DFT results

Li on Al's site in Al8SbAs7 (F-43m) (an ordered alloy, on the 16e site with 4 As neighbours at a mean 2.48 Å) was studied in r2SCAN meta-GGA, where its distance from the Li atom to its nearest neighbour, As (charge -2) equals 2.48 Å and its displacement of the Li atom from the lattice site (charge -2) equals 0.04 Å.
Within HSE06 hybrid DFT, lithium on the indium site in ordered In0.25Al0.75As (No. 215) (atomically ordered alloy) is found to have a distance from the Li atom to its nearest neighbour, As (charge 0) of 2.45 Å, a displacement of the Li atom from the lattice site (charge 0) of 0.05 Å, a distance from the Li atom to its nearest neighbour, As (charge -1) of 2.44 Å, a displacement of the Li atom from the lattice site (charge -1) of 0.06 Å, a distance from the Li atom to its nearest neighbour, As (charge -2) of 2.46 Å and a displacement of the Li atom from the lattice site (charge -2) of 0.01 Å.